## a Si vacancy near the interface of SiO2 on Si0.75Ge0.25(001) strained to Si, 7.8 Å into the Si0.75Ge0.25 from interface 1, at a site bonded to 1 Ge + 3 Si
r²SCAN results
remark: one site in one model; one charge is only metastable; the same calculation in HSE06 missed its lab check
+2/+1 trap level above the Si0.75Ge0.25 valence band edge: -0.51 eV
+1/0 trap level above the Si0.75Ge0.25 valence band edge: -0.28 eV

## cuprite Cu2O, Na–vacancy complex (Na_Cu–V_Cu), charge -1, atom: Cu with 2 O at 1.83 to 1.86 Å, 2.9 Å from the defect
HSE06 ΔSCF on r2SCAN geometries results
remark: such values missed their lab check, which had only other elements
ΔE_B(Cu 2p) relative to the perfect crystal: -0.60 eV

## Pbcn HfO2 (010) slab in vacuum (6 cation layers), hkl in the 4.9 × 5.7 × 5.2 Å cell setting, 2 H2O/25 Å² adsorbed on each face
HSE06 on r2SCAN+rVV10 geometries results
remark: this method missed its lab check; it may have no barrier to the lower form; sensitive to the arrangement of H; only metastable; the k-mesh can miss a band edge
E_vac − E_VBM(bulk) on the side with the higher vacuum level: 7.51 eV
ionization energy from the bulk VBM at the surface with the lower vacuum level: 7.48 eV

## Si(100)(2×1) with two H atoms per dimer (one on each Si), etch step (*Si)2(*SiH)SiH + H2O2(g) → (*Si)(*SiH)SiH(OH) + *Si(OH) (H2O2 breaking the Si-Si back bond; doped with As; As in place of a subsurface Si, two bonds from the site), 1.18 nm² supercell
HSE06-D3(BJ)//r2SCAN+rVV10 results
remark: not checked against measurements; a state is metallic, and so sensitive to the k-mesh; for very heavy doping, and the dopant's effect is uncertain by about 0.1 eV; its electronic state is in doubt; other bonds change too
product energy relative to the separated reactants: -3.95 eV

## amorphous In-Ga oxide (In:Ga = 2:1), 108 O atoms, defect-free, quenched sample 4
r²SCAN results
remark: such values missed their lab check; a learned potential made the glass
avg. ¹⁷O QCC magnitude (C_Q, all sites): 3.38 MHz
magnitude of the ¹⁷O quadrupole coupling constant C_Q averaged over the 43 atoms with 3 metal nearest neighbors: 4.58 MHz
magnitude of the ¹⁷O quadrupole coupling constant C_Q averaged over the 65 atoms with 4 metal nearest neighbors: 2.59 MHz

## glassy GeSe2, reaction Ge-Se + HBr → Ge-Br + H-Se of one molecule with one Ge-Se bond, at one Ge–Se–Ge linkage of 94°, 2.44 Å breaking bond selected for a low-energy final state, target Ge bonded to 2 Se, leaving Se to 2 Ge
r2SCAN+rVV10 results
remark: this method missed its lab check on reaction energies; a learned potential made the glass
product-state energy with the free molecule plus empty glass as the zero of energy (negative = more stable): -0.22 eV

## HCOOH* → CHOH* + O* on acac-precovered Mo(110) (2.3 acac/nm²), 1.75 nm² cell, acac: acetylacetonate
harmonic transition-state theory on r2SCAN+rVV10//rev-vdW-DF2 results
remark: the same calculation in rev-vdW-DF2 missed its lab check on clean surfaces' barriers; the layer has a lower arrangement that the search missed
decadic logarithm of the forward rate coefficient in s⁻¹ at 200 °C: 10.4
decadic logarithm of the forward rate coefficient in s⁻¹ at 300 °C: 10.9
decadic logarithm of the forward rate coefficient in s⁻¹ at 400 °C: 11.2
base-10 logarithm of the per-site reverse rate constant in s⁻¹ at 300 °C and unit coverages: -4.4

## the reaction H2O* → OH* + H* on Rh(111) precovered with 3.0 CH2CHCH2 per nm², 1.01 nm² cell
rev-vdW-DF2 results
remark: not checked against measurements
reaction energy with each species adsorbed separately: -0.11 eV

## a Si dangling bond (backed by two Si and one O) near the interface of Al2O3 on Si(001), 0.6 Å into the Si from interface 1, the upper (001) face of Si against Al2O3, total charge 0, reaction: among the atoms of Si-H + HCl, a step that breaks Si-H and O-H and forms Si-Cl, Al-O and H-H
r2SCAN+rVV10 results
remark: one path at one site in one model; a more direct path may be much lower; not checked against measurements
transition-state energy E_TS referenced to the isolated neutral passivated dangling bond and HCl(g): 0.78 eV

## amorphous InGaZnO_x (In/Ga/Zn molar ratio 2/3/1), O atom (bonded to 3 Ga; 3.10 Å from the defect) at an O vacancy holding two H (charge +2; as one H on metal and a hydroxyl; the missing O was bonded to 1 In and 2 Ga; nearest metals Ga at 1.8 Å, In at 2.2 Å, Ga at 2.5 Å, Ga at 3.4 Å and Ga at 3.8 Å)
HSE06 on r2SCAN geometries results
remark: such values missed their lab check; a learned potential made the glass
C_Q(¹⁷O): 5.56 MHz

## amorphous InGaZnO_x (In/Ga/Zn molar ratio 1/1/4), O atom (bonded to 1 In and 3 Zn at 1.98 to 2.12 Å), quenched structure 5, no defects
HSE06 on r2SCAN geometries results
remark: such values missed their lab check; a learned potential made the glass
C_Q(¹⁷O): -2.19 MHz

## β-Si3N4(10-10) with 4.5 NH2 and 4.5 NH per nm², etch step (*N)2SiF2 + HF(g) + H2O(g) → (*N)SiF3 + *NH + H2O(g) (HF breaking the Si-N back bond, with H2O as the proton's relay; once the site has reacted with 1 HF), 1.32 nm² cell
r2SCAN+rVV10 results
remark: not checked against measurements
E(slab with both reactants co-adsorbed) − E(slab) − ΣE(isolated molecules): -1.55 eV
E(separated products) − E(separated reactants): -1.15 eV
reaction energy before product desorption (relative to isolated reactants): -1.76 eV
energy required to desorb the volatile reaction product: 0.61 eV

## bilayer of MoSiGeN4 (N-Ge-N-Mo-N-Si-N from the bottom) on MoSi2N4 in AbBcBbA BaAcAaB stacking, stacking notation starts at the bottom, capitals mark anions, common in-plane lattice imposed on the layers
HSE06 on r2SCAN+rVV10 geometries results
remark: not checked against measurements
calculated E_gap: 1.49 eV

## substitutional Cl_O in the TiN(001)-electrode/a-HfO2/TiN(001)-electrode stack, 8.5 angstrom from the electrode's outer atomic plane at interface no. 1, inside non-crystalline HfO2, bonding partners 3 Hf, 8.6×10¹³ per square centimetre
HSE06 results
remark: one site in one model
defect charge q for the Fermi level at that of the electrode: 1 e
Bader charge transfer from defect to electrode, in electrons gained by the electrode: 0.48
shortest interatomic distance from the Cl atom to a bonded neighbor, Hf: 2.560 Å
Bader effective charge of the Cl atom (negative = electrons gained): -0.72 e

## 4H-SiC, Mg–P complex (Mg_Si–P_Si), 4H polytype, charge +1, spin 1, on the quasi-cubic site of Si and the quasi-cubic site of Si, about C1 symmetry, nucleus: Si with 4 C at 1.85 to 1.89 Å, 3.77 Å from the atom with the most spin
DD-PBE0 on HSE06 geometries results
Voronoi spin population of the atom: 0.001 electrons

## reaction Co(Cp)* + H* → Co* + CpH* on Co/Si-terminated CoSi2(110)
r2SCAN+rVV10//rev-vdW-DF2 results
remark: the same calculation in rev-vdW-DF2 missed its lab check; the saddle is only one stage's, and another may be higher; DFT didn't follow the whole path
E_a relative to separately adsorbed reactants: 1.08 eV